DFT results

1. VP2 in C2/m, monoclinic, structure optimized with r2SCAN, axes chosen so that a > c > b: HSE06 + Boltzmann transport with a constant mean free path (remark: not checked against measurements; its Fermi surface is small, so slight doping could change this greatly) orbital MR (B ⊥ I, Bλ = 100 T nm, three-axis average) 5.4 %, orbital MR (B ⊥ I, Bλ = 1000 T nm, three-axis average) 130 %, orbital contribution to the longitudinal magnetoresistance at Bλ = 100 T nm, averaged over x, y and z 2.0 %, orbital contribution to the longitudinal magnetoresistance at Bλ = 1000 T nm, averaged over x, y and z 22 %